First-principles data

Calculations on a Sr monovacancy in monoclinic SrCF [C2/m] with r2SCAN with HSE06 band edges (remark: further charges may be stable) yield a (0/2-) defect level above the top of the valence band of 3.85 eV and a (0/2-) defect level below the bottom of the conduction band of 1.17 eV.

With HSE06, we obtain for Cl on the C site complexed with a Si-on-C antisite defect in 4H-SiC [P6_3mc] (remark: shallow levels aren't counted) a highest stable charge state of 3 e and a minimum stable defect charge q of -1 e.

Calculations on a dilute solid solution of gallium in hexagonal Mn6HfGe6 [P6/mmm] with r2SCAN (remark: it replaces Ge) yield a solution energy referenced to the solute chemical potential at saturation of 0.02 eV, a relaxation volume ΔV_rel of 0.5 Å³ per solute atom and a magnetic moment m of the solute of 0.1 Bohr magnetons.

With HSE06, we obtain for F on O's site in GaAlO3 [Pna21] (site 4a at 0.15 0.83 0.82) a (+/0) defect level above the top of the valence band of 5.26 eV and a (+/0) defect level below the bottom of the conduction band of 0.02 eV.